L11 PdAg by r2SCAN+rVV10 -> formation energy -0.08 eV/atom
SrBi2O6 (space group P-31m) by r²SCAN -> formation energy -1.49 eV/atom
Sc4Co3Ru (space group P4/mmm) by r²SCAN -> formation energy -0.37 eV/atom
cubic HfTi7N8 (space group Fm-3m) by r²SCAN -> formation energy -1.93 eV/atom